Computed values

At the PET-OMat-S (machine-learned potential) level, a Zr2Co2Sn(101) slab [P4/mbm] (11.9 Å film) shows a surface energy of 1.6 J/m2.
At the r2SCAN+rVV10 level, a Cd dopant on an Ag site in CoNiAgCu [Pmm2] (1 in 8) (remark: doubtful: it includes the strain energy of another functional's geometry) shows a substitution energy of -0.4 eV.
According to r2SCAN, a Pd3CuZn(001) slab [Cmcm] (6.1 Å film) has a work function of 4.9 eV.
At the HSE06 level, the (11-20) surface of CsIF6 [R-3] (12.2 Å film) shows a surface energy of 0.0 J/m2.